K2Si2O5 in Pccn
functional: HSE06
HSE06-calculated scattering efficiency S of the strongest Raman band above 50 cm⁻¹: 10.0 10⁻⁹ per cm and steradian
sum of HSE06 scattering efficiencies of all Raman peaks above 50 cm⁻¹ excluding longitudinal optical phonons: 54.7 10⁻⁹ per cm and steradian
HSE06 area fraction of the strongest peak in the Raman spectrum: 18 %
maximum phonon frequency ω_max at Γ (HSE06, no NAC): 1174 cm^-1

LaAlF₆ in R3̄
functional: HSE06
HSE06-calculated scattering efficiency S of the strongest Raman band above 50 cm⁻¹: 22.2 10⁻⁹ per cm and steradian
sum of HSE06 scattering efficiencies of all Raman peaks above 50 cm⁻¹ excluding longitudinal optical phonons: 52.3 10⁻⁹ per cm and steradian
HSE06 area fraction of the strongest peak in the Raman spectrum: 42 %
maximum phonon frequency ω_max at Γ (HSE06, no NAC): 612 cm^-1